First-principles data

Formula  Case  Method  Remark  Result
amorphous SiO2 with 4.1 OH per nm²  band of the scissor of CH2 bonded to two C (2 modes per cell) at the reacting site after the step O-H* + SiMe3(NC4H8) → O-SiMe2(NC4H8)* + CH4, 1.5 nm² cell  r2SCAN+rVV10  such values missed their lab check in r2SCAN+rVV10; one small patch, and a learned potential made the glass; the product may have lower forms  harmonic wavenumber (intensity-weighted mean) 1480 cm-1; harmonic wavenumber with D in place of H 1082 cm-1
a-InZnO (In:Zn = 2:1)  O atom (bonded to 3 In and 1 Zn; 2.88 Å from the defect) at interstitial H (charge +1; as a hydroxyl; nearest metals Zn at 2.4 Å, In at 2.5 Å, In at 2.6 Å, In at 2.7 Å and Zn at 2.8 Å)  DFT-r2SCAN  not checked against measurements; a learned potential made the glass; without the cell's charged background, about 0.2 eV higher per unit of positive charge; with the core hole its sign may differ  initial-state O 1s binding-energy shift (relative to its element's mean in the defect-free film) 0.11 eV; initial-state O 1s binding-energy shift (relative to the same atom without the defect) 0.12 eV
a-GaZnO (Ga:Zn = 1:2)  O atom (bonded to 2 Ga and 1 Zn; 2.92 Å from the defect) at an O vacancy (charge +2; the missing O was bonded to 3 Zn; nearest metals Zn at 2.1 Å, Zn at 2.7 Å, Zn at 2.7 Å, Ga at 3.2 Å and Zn at 3.3 Å)  DFT-r2SCAN  not checked against measurements; a learned potential made the glass; includes a lasting rearrangement of the glass; without the cell's charged background, about 0.2 eV higher per unit of positive charge; with the core hole its sign may differ  initial-state O 1s binding-energy shift (relative to its element's mean in the defect-free film) 0.05 eV; initial-state O 1s binding-energy shift (relative to the same atom without the defect) -0.02 eV
CHCHCHCCH* → CHCHCH* + CHC* on Al-terminated NiAl(100)  -  RPBE//rev-vdW-DF2  not checked against measurements  reaction energy (each species adsorbed separately) 0.02 eV